When dimethylbis(methylcyclopentadienyl)hafnium adsorbed on a full inhibitor layer of acetylacetone (enol) (bound by Hacac + NH2* → C5H7O2* + NH3; 3.4 per nm²) on non-crystalline Si<sub>3</sub>N<sub>4</sub> with 4.3 surface NH<sub>2</sub> and 4.3 surface NH per square nanometer (1.16 nm² of surface per supercell) is calculated with rev-vdW-DF2//r²SCAN+rVV10 (remark: not checked against measurements; one patch of a glass that a learned potential made; the slab has a lower form), the molecular adsorption energy (negative if bound) is -0.69 eV.
We ran r²SCAN+rVV10 on tetrakis(ethylmethylamido)hafnium adsorbed on a full inhibitor layer of butanal (bound by butanal → C4H7O* + ½ H2; 3.8 per nm²), less one molecule per cell, on bare Ru(0001) (1.57 nm² cell) (remark: not checked against measurements) and found that its molecular adsorption energy (negative if bound) is -1.21 eV.
We ran HSE06-D3(BJ)//r²SCAN+rVV10 on HCOOH adsorbed on a-SiO<sub>2</sub> with an OH site density of 4.1 sites/nm² (1.45 nm² of surface per supercell) (remark: not checked against measurements; one patch of a glass that a learned potential made; the slab has a lower form) and found that its molecular adsorption energy (negative if bound) is -0.90 eV.
We ran rev-vdW-DF2//r²SCAN+rVV10 on hexanethiol adsorbed on bare Cu(111) (0.88 nm² cell) (remark: this method missed its lab check on desorption; crowded by its periodic images) and found that its molecular adsorption energy (negative if bound) is -1.09 eV.
We ran rev-vdW-DF2//r²SCAN+rVV10 on Mo(CO)6 adsorbed on a full inhibitor layer of 2,2,6,6-tetramethyl-3,5-heptanedione (enol) (bound by Hthd → C11H19O2* + ½ H2; 1.3 per nm²), less one molecule per cell, on bare W(110) (1.48 nm² cell) (remark: not checked against measurements; the adsorbed molecule has taken so much charge that it has all but reacted) and found that its molecular adsorption energy (negative if bound) is -5.02 eV.
We ran r²SCAN+rVV10 on trimethoxy(phenyl)silane adsorbed on bare Mo(110) (1.12 nm² cell) (remark: crowded by its periodic images) and found that its molecular adsorption energy (negative if bound) is -4.49 eV.
When bis(tert-butylimido)bis(dimethylamido)molybdenum adsorbed on a full inhibitor layer of acetylacetone (enol) (bound by Hacac + OH* → C5H7O2* + H2O; 3.6 per nm²) on amorphous Al2O3 with 7.2 OH per nm² (1.11 nm² cell) is calculated with ωB97M-V//r²SCAN+rVV10 (remark: not checked against measurements; crowded by its periodic images; one patch of a glass that a learned potential made; the slab has a lower form), the molecular adsorption energy (negative if bound) is -0.91 eV.
We ran rev-vdW-DF2//r²SCAN+rVV10 on MoF6 adsorbed on a full inhibitor layer of butanethiol (bound by BuSH → C4H9S* + ½ H2; 5.6 per nm²), less one molecule per cell, on clean (100) surface of TiN (1.78 nm² of surface per supercell) (remark: not checked against measurements; it binds more strongly between the inhibitors; the adsorbed precursor is ionized, so this holds only at about one per cell; the reference layer relaxed to a lower form) and found that its molecular adsorption energy (negative if bound) is -0.90 eV.
We ran HSE06-D3(BJ)//r²SCAN+rVV10 on SiHCl3 adsorbed on buckled-dimer p(2×2) phase of the clean (100) face of silicon (1.18 nm² of surface per supercell) (remark: not checked against measurements) and found that its molecular adsorption energy (negative if bound) is -0.61 eV.
We ran HSE06-D3(BJ)//r²SCAN+rVV10 on (cyclopentadienyl)tris(dimethylamido)hafnium adsorbed on a full inhibitor layer of methanesulfonic acid (bound by MeSO3H + OH* → CH3SO3* + H2O; 4.2 per nm²), less one molecule per cell, on amorphous HfO2 with 6.7 OH per nm² (1.19 nm² cell) (remark: not checked against measurements; one patch of a glass that a learned potential made; the reference layer relaxed to a lower form) and found that its molecular adsorption energy (negative if bound) is -1.05 eV.
We ran HSE06-D3(BJ)//r²SCAN+rVV10 on aniline adsorbed on a-TiO<sub>2</sub> with an OH site density of 4.1 sites/nm² (1.46 nm² of surface per supercell) (remark: not checked against measurements; one patch of a glass that a learned potential made) and found that its molecular adsorption energy (negative if bound) is -1.45 eV.
When bis(ethylcyclopentadienyl)ruthenium adsorbed on a full inhibitor layer of (dimethylamino)trimethylsilane (bound by SiMe3(NMe2) + H* → SiC3H9* + C2H7N; 3.0 per nm²) on hydroxylated ZrO<sub>2</sub>(-111) in the monoclinic phase, with 4.5 bridging OH/nm² (1.33 nm² of surface per supercell) is calculated with rev-vdW-DF2//r²SCAN+rVV10 (remark: not checked against measurements), the molecular adsorption energy (negative if bound) is -0.51 eV.